{"formula": "Cd3HgTe4", "sg": "Cm", "case": "+2% biaxial strain in the (100) plane", "xc": "Stillinger-Weber (force field)", "ΔE vs. the undeformed cell [meV per atom]": 6.400, "direction-averaged in-plane stress σip (positive for tension) [GPa]": 1.485}